r2SCAN meta-GGA gives TlHF₂ in R3̄m (+1% uniaxial strain along [0001], other dimensions held) (remark: doubtful: two programs disagree under PBEsol) a static dielectric constant of 27. HSE06 hybrid DFT predicts that LuScIn2N4 in I4/mmm (at 8 GPa) has a lattice constant a of 4.582 Å, a lattice constant c of 9.170 Å, a density of 8.722 g/cm³, a mean distance to the nearest neighbour of 2.268 Å and a mean distance from the Lu site to its 6 nearest neighbours of 2.312 Å. DFT (PBEsol) predicts that CdAg₂GeTe₄ in I4̄ has a lowest optical phonon at the zone centre (negative if imaginary) of 26.22 cm⁻¹, a mean lattice thermal conductivity at 300 K of 1.570 W/(m K), a lattice thermal conductivity across the c axis at 300 K of 1.585 W/(m K), a lattice thermal conductivity along the c axis at 300 K of 1.540 W/(m K) and a mean lattice thermal conductivity at 300 K with a single isotope of each element of 1.580 W/(m K). r2SCAN meta-GGA gives Sn₃PtS₇Se in R3m a volume of 23 Å³ per atom. HSE06+D3(BJ) predicts that TeOBr₂ in Pca2₁ (remark: doubtful: it relaxed to a cell whose proportions differ from the given one's by over 8%) has a lowest optical phonon at the zone centre (negative if imaginary) of 18.79 cm⁻¹. HSE06 hybrid DFT gives CdSiN₂ in I4̄2d a formation energy of -0.6 eV per atom. r2SCAN meta-GGA gives ordered In₀.₂Al₀.₈Sb₀.₂As₀.₈ in R3m (-0.5% biaxial strain in the (11-20) plane) a volume of 25 Å³ per atom. DFT-LDA gives AlCuAg₂ in P4mm (remark: doubtful: it includes the strain energy of another functional's geometry) a formation energy of -0.1 eV per atom. Experimentally, ZrO2 (P42/nmc) has a static permittivity of 26 (tetragonal, ceramic, 298 K, at 100 kHz). r2SCAN+D3(BJ) predicts that ZrO2 in P42/nmc has a static dielectric constant of 49. MS-PBEl predicts that Ba2SnOS3 in Immm has a mean electron effective mass of 0.34 electron masses. rev-vdW-DF2 gives Pb3Be2S5 in R-3m (remark: doubtful: it includes the strain energy of another functional's geometry) a formation energy of -0.5 eV per atom. DFT (PBEsol) gives Sc₂CaO₄ in Fd3̄m a bulk modulus of 144 GPa.